First-principles data

| compound | case | theory | remark | thermodynamically stable charge state with Fermi level at the valence band edge of β-Ga₂O₃ [e] | stable charge state q for EF at conduction-band minimum of β-Ga₂O₃ [e] |
|---|---|---|---|---|---|
| single O vacancy in the near-interface region of an amorphous Al₂O₃/(2̄01)-oriented β-Ga₂O₃ structure | 3.1 Å into the a-Al₂O₃ from interface 1 | TASK | one site in one model; shallow levels aren't counted; a lower structure may be missing | 2 | 0.00 |